Calculations on cubic Ta5Co24 (space group I-43m) with DFT-r2SCAN yield a ΔHf of -0.03 eV/atom.
With r²SCANh, we obtain for trigonal NdTiSbO6 (space group P312) (remark: 4f levels left out) a theoretical energy band gap of 4.43 eV.
Calculations on monoclinic Tl2Pt3Sb2O12 (space group C2/m) (temperature: 300) with r²SCAN+rVV10 yield a c-axis lattice thermal conductivity at 300 K from the Boltzmann transport equation with r2SCAN of 1.65 W m-1 K-1.
With DFT-r2SCAN, we obtain for rhombohedral LiCa2Pd3 (space group R-3m) (spin-orbit: if heavy) a ρ(300 K) for 8 nm × 8 nm wire (r2SCAN, SOC-corrected where applicable) of 25.5 μΩ·cm.
With Boltzmann equation in r²SCAN, we obtain for Ag2SiO3 (space group P212121) (temperature: 300) an orientation-averaged phonon thermal conductivity at 300 K from r²SCAN Boltzmann transport calculations of 1.49 W m-1 K-1, a lowest directional κL at 300 K (r2SCAN, phonon BTE) of 1.09 W m-1 K-1, a ratio of κL in the most conductive direction to that in the least conductive at 300 K (Boltzmann transport, r²SCAN) of 1.85, a mean fractional phonon linewidth ⟨Γ/ω⟩ at T = 300 K from r²SCAN of 4.3 % and a wave-like tunneling fraction of the lattice thermal conductivity at 300 K calculated with r2SCAN of 29 %.
With r²SCAN+U, we obtain for Ba5AuV3O12 (space group P63/m) a theoretical minimum direct band gap of 2.63 eV.
With a model fitted to full electron-phonon transport (PBEsol, on bands fitted to HSE06's, with spin-orbit coupling), we obtain for tetragonal Be4Te3S (space group I-42m) (carriers: holes) a p-type PF_max (averaged over directions, model fitted to full electron-phonon matrix elements) of 22 μW/(cm K²).
Calculations on the (20-25) surface of Ti3ON (space group R-3) with DFT-r2SCAN yield a surface energy per unit area of 2.17 J/m2.
With DFT-r2SCAN, we obtain for K3Ga3Sn12Ge8 (space group Pm-3n) a mass density of 5.03 g cm⁻³, a ΔE vs. competing phases of -4 meV per atom and a cohesive energy of the solid of 3.27 eV/atom.
Calculations on rhombohedral Mn5Fe2H13 (space group R3) with DFT-r2SCAN yield an atomic volume of 7.5 Å^3/atom.
Calculations on cubic Rb3Na9Bi4 (space group Pm-3m) with r²SCAN+rVV10 yield a total magnetic moment per atom of 0.00 Bohr magnetons per atom.
Calculations on hexagonal Au3Cr7O12 (space group P63/mcm) with DFT-HSE06 yield a theoretical energy band gap of 2.43 eV.